Computed values

non-crystalline InGaZnO4 formed by cooling at 3 kelvin per picosecond, O vacancy (charge +1; the missing O was bonded to 1 Ga and 2 Zn; nearest metals Ga at 1.8 Å, Zn at 2.1 Å, Zn at 2.1 Å, Zn at 3.2 Å and Zn at 3.5 Å); HSE06 (remark: not checked against measurements; a learned potential made the glass); energy relative to the mean of the two neighbouring charge states (positive if this form is never stable) 1.49 eV